trigonal AlGaNP (No. 156), +3% strain applied along the [0001] axis | HSE06 | energy relative to the unstrained cell: 10.88 meV/atom | uniaxial stress, positive in tension: 7.592 GPa
rhombohedral Br$_{6}$MoNa$_{2}$ (No. 148), -1.5% strain applied along the [11$\bar{2}$0] axis | r²SCAN+rVV10 | lowest optical phonon at the zone centre (negative if imaginary): 31.14 cm⁻¹